Computed values

With r²SCAN+SOC, we obtain for Y4Sb3S (Cmmm) a density of states within about 0.4 eV of the Fermi level of 0.263 states/eV per atom.
Calculations on neutral ruthenium on the cobalt site (Ru_Co) in GaCoRuTa (F-43m) (32 atoms per supercell) with PBEsol yield a density of states within about 0.4 eV of the Fermi level of 0.550 states/eV per atom, a spin polarisation near the Fermi level of 39.64 %, a net spin moment of the cell of 6.83 μB and a largest spin moment on one atom of 0.811 μB.
With AM05, we obtain for a gold substitutional on copper (Au_Cu) in CuRhZrSi2 (I-4m2) (1/5 substitution) a density of states within about 0.4 eV of the Fermi level of 0.480 states/eV per atom.
With r2SCAN, we obtain for the (11-20) surface of Pu2O2S (P-3m1) (7.6 Å thick) (remark: doubtful: the cell isn't fully relaxed) a magnetic moment of 2.00 μB/atom.
Calculations on Bi6Sn3Sb2As (C2/m) with LDA yield a density of states within about 0.4 eV of the Fermi level of 0.548 states/eV per atom.
Calculations on W3TaS5Se3 (Pm) with r²SCAN+D3(BJ) yield a lattice constant a of 5.640 Å, a lattice constant b of 3.258 Å and a lattice constant c of 12.60 Å.
With sX-LDA, we obtain for the (11-20) surface of Sr2Au2PAs (P-6m2) (6.6 Å film) an ionization potential of 4.22 eV.
With MACE-MPA-0 (machine-learned potential), we obtain for a carbon substitutional on nitrogen (C_N) (next to 4 Sc and 2 Zr) in ZrSc3N4 (Cmmm) (1/16 substitution) a substitution energy of 2.70 eV.
Calculations on the (11-20) surface of SnGe3S2Se2 (R3m) (9.8 Å film) with HSE06 (remark: doubtful) yield a computed smallest direct gap of 1.086 eV.
Calculations on Al3Pt (Cmcm) with MS-B86bl yield a density of states within about 0.4 eV of the Fermi level of 0.268 states/eV per atom.
With PBEsol, we obtain for the (10-10) surface of Al2Mo3W3 (R32) (4.0 Å thick) a work function of 4.30 eV.
With HSE06, we obtain for GaCu2Ti3 (P4/mmm) a density of states within about 0.2 eV of the Fermi level of 0.724 states/eV per atom.
Calculations on RhLiRbF6 (P312) with r2SCAN yield a computed band gap of 0.38 eV.
Calculations on the (110) surface of GaNiFeMn (F-43m) (6.0 Å thick) with r2SCAN (remark: doubtful: it includes the strain energy of another functional's geometry) yield a surface energy of 1.89 J/m2.
Calculations on the (010) surface of In4GaP4As (Imm2) (4.1 Å film) with HISS (remark: doubtful: it includes the strain energy of another functional's geometry) yield a surface energy of 0.60 J/m2.
Calculations on PtY2Si3 (P6/mmm) with TM yield a density of states within about 0.4 eV of the Fermi level of 0.337 states/eV per atom.